First-principles data

Crystal; Space group; Case; Method; Remark; Result
monoclinic HfO2; P21/c; In on Hf's site next to a vacancy of O, charge +1, on the O site with 3 Hf at 2.04 to 2.14 Å, atom: In with 6 O at 2.09 to 2.27 Å, part of the defect; HSE06 ΔSCF on r2SCAN geometries; such values missed their lab check, which had only other elements; In 3d core-level binding energy shift relative to substitutional In on the Hf site in charge state -1 0.87 eV
InGaZnO₄ in the amorphous state; -; "O atom (bonded to 2 In and 1 Ga; 3.53 Å from the defect) at interstitial H (charge -1; as a hydroxyl; nearest metals Ga at 2.6 Å, Zn at 2.6 Å, Zn at 2.8 Å, In at 2.9 Å and In at 3.1 Å)"; r2SCAN meta-GGA; "not checked against measurements; a learned potential made the glass; metals trap two of the electrons, and in HSE06 such forms are almost never as stable as charge +1; without the cell's charged background, about 0.2 eV higher per unit of positive charge; with the core hole its sign may differ"; "O 1s binding energy shift in the initial-state approximation, relative to the O mean in the pristine film -0.48 eV; initial-state ΔBE(O 1s) vs. the same atom without the defect -0.37 eV"
an adatom of Se on free-standing monolayer 1T-HfSe2; -; -; r2SCAN+rVV10+SOC; such values missed their lab check; "(2+/0) charge transition level above the VBM -0.66 eV; (2+/0) charge transition level below the CBM 1.44 eV; charge-state transition energy E(+2/0) on the absolute vacuum scale -6.37 eV; (0/2−) charge transition level above the VBM 1.01 eV; (0/2−) charge transition level below the CBM -0.23 eV; charge-state transition energy E(0/-2) on the absolute vacuum scale -4.70 eV"
gas-phase dissociation HtBu-amd⁺ → tBu-amd⁺ (rearranged) + H; -; parent molecule: N,N'-di-tert-butylacetamidine; ωB97M-V//ωB97X-D3(BJ); not checked against measurements; fragmentation energy at 0 K 1.97 eV
an isolated pair of neutral Fe and In atoms; -; lowest electronic state found, spin-unrestricted; scalar-relativistic r2SCAN; spin-contaminated, so the true ground state's may differ; "N↑ − N↓ at 1.6 Å separation 3; N↑ − N↓ at 1.8 Å separation 3; N↑ − N↓ at 2.2 Å separation 3; N↑ − N↓ at 2.4 Å separation 3"
interstitial H in amorphous In-W-O with an In/W atomic ratio of 14/1; -; model 1 (156 atoms/cell); DD-PBE0 + transition-state theory with r2SCAN prefactors; "a learned potential made the glass; the activation energy is too high, to judge by measurements"; "Ea of defect diffusion in charge state +1, 100–400 °C 1.27 eV; log10 of the frequency factor D0 for diffusion in cm²/s, charge +1, 100–400 °C -1.9"
adsorbed OOH on Ru(0001); -; -; r2SCAN+rVV10//rev-vdW-DF2; "the same calculation in rev-vdW-DF2 missed its lab check; a bond is so stretched that an adsorbate may be little more than its pieces; some starts fell apart, so it may be short-lived"; formation energy relative to H₂O(g) and H₂(g) 2.83 eV
gaseous methanesulfonic acid (MeSO3H); -; "O atom (bonded to S; one of 2 alike), isolated molecular species"; r2SCAN on r2SCAN+rVV10 geometries; -; "ground-state q_Bader(O) -1.31 e; Bader charge on core-ionised O, counting the hole's positive charge -0.71 e; initial-state O 1s CLS range over like atoms (max − min) 0.09 eV"